First-principles data

SiHI/Cu(111); rev-vdW-DF2; shortest adsorbate-to-substrate Si–Cu bond distance: 2.31 Å; shortest adsorbate-to-substrate I–Cu bond distance: 2.73 Å; length of the Si–H bond in the adsorbed state: 1.50 Å; length of the Si–I bond in the adsorbed state: 2.66 Å